DFT results

V2GeC (P63/mmc) / r2SCAN meta-GGA / K0: 196 GPa [expt.: bulk modulus 165 GPa (MAX phase)]
rhombohedral BeBON (R3m, rhombohedral) / GGA-PBE / calculated minimum vertical gap between the valence and conduction bands: 5.98 eV
SbAsP2Se6 (P1) / r2SCAN+rVV10 / calculated difference between the minimum direct gap and the fundamental band gap of the freestanding monolayer: 0.19 eV / depth of the highest occupied state below the vacuum level in an isolated layer: 5.64 eV / vacuum level difference across the freestanding monolayer: 0.17 eV / calculated band gap shift of the free-standing single layer relative to the bulk: 1.19 eV / net magnetic moment per unit area of a freestanding monolayer: 0 μB per nm²
cubic Ni2TaGa (Fm-3m, cubic) / GGA-PBE / magnetic moment: 0.00 Bohr magnetons per atom
orthorhombic Na2PdTe2 (Immm, orthorhombic) / r2SCAN+rVV10 / magnetic moment: 0.00 Bohr magnetons per atom
orthorhombic Li2MnBr4 (Cmmm, orthorhombic) / r2SCAN+U / density ρ: 3.85 g cm⁻³ / energy relative to competing phases: 3 meV atom⁻¹
tetragonal KCu2F5 (I4/mmm, tetragonal) / r2SCAN meta-GGA / largest atomic magnetic moment: 0.71 μB / magnetisation μ0M: 0.00 T / energy gain of the FM state over the most stable alternative spin configuration: -122.2 meV per magnetic atom
Mn5Ga2Sn (Imm2) / r2SCAN+rVV10 / magnetic moment: 0.00 Bohr magnetons per atom
tetragonal MgRh2Tl (I4/mmm, tetragonal) / r2SCAN meta-GGA / magnetic moment: 0.00 Bohr magnetons per atom
monoclinic (HNO3)2(Cl2) (P2_1/c, monoclinic) / r2SCAN+D4 / density ρ: 1.84 g cm⁻³ / energy relative to competing phases: 28 meV atom⁻¹
tetragonal La2Cr2As2O3 (I4/mmm, tetragonal) / r2SCAN meta-GGA / largest atomic magnetic moment: 2.43 μB / magnetisation μ0M: 0.00 T / energy gain of the FM state over the most stable alternative spin configuration: -221.9 meV per magnetic atom
tetragonal SrCaBi (I4/mmm, tetragonal) / r2SCAN meta-GGA / volume: 36.3 A^3/atom
rhombohedral Cs3Li5Mo4O16 (R3, rhombohedral) / r2SCAN meta-GGA / magnetic moment: 0.00 Bohr magnetons per atom
cubic Ni8Os6Be7B8 (Fm-3m, cubic) / the learned potential PET-OMATPES, at its own relaxed structure and not DFT's / mean atomic volume of the MLFF-optimized structure: 9.10 A^3/atom / formation energy from a machine learning potential at its own optimized geometries: -0.200 eV per atom / MLIP energy above competing phases (MLIP-relaxed structures): 167 meV atom⁻¹
BaSbCl (Pnma) / HSEsol / formation energy: -1.85 eV per atom
orthorhombic LaRu3Si2 (Imma, orthorhombic) / r2SCAN meta-GGA / largest atomic magnetic moment: 0.07 μB / magnetisation μ0M: 0.01 T / abs((N_↑ − N_↓)/(N_↑ + N_↓)) at EF: 1 % / energy gain of the FM state over the most stable alternative spin configuration: 0.2 meV per magnetic atom
CoOsBe4 (Imm2) / r2SCAN meta-GGA / calculated energy band gap: 0.00 eV
Cs3SbS2F4 (P1) / DD-r2SCANH with spin-orbit coupling / calculated energy band gap: 4.24 eV
orthorhombic BaLaCuTeSe2 (Cmcm, orthorhombic) / HSE06 hybrid DFT / calculated energy band gap: 1.69 eV
cubic KAg4AsO4 (F-43m, cubic) / r2SCAN meta-GGA / magnetic moment: 0.00 Bohr magnetons per atom
orthorhombic ditellurium chloride (Pnma, orthorhombic) / r2SCAN+rVV10, at 300 K with vibrations / phonon-corrected volume V at room temperature from the r2SCAN meta-GGA: 31.89 A^3/atom
rhombohedral GaV2Cl7 (R-3, rhombohedral) / r2SCAN+rVV10 / largest atomic magnetic moment: 2.43 μB / magnetisation μ0M: 0.00 T / energy gain of the FM state over the most stable alternative spin configuration: -72 meV per magnetic atom
trigonal Li3LuSb2 (P-3m1, trigonal) / r2SCAN meta-GGA / density ρ: 5.89 g cm⁻³ / energy relative to competing phases: -8 meV atom⁻¹ / E_coh: 3.27 eV per atom
NaCo5O6 (P1) / r2SCAN+U / largest atomic magnetic moment: 2.76 μB / magnetisation μ0M: 0.16 T / energy gain of the FM state over the most stable alternative spin configuration: -85 meV per magnetic atom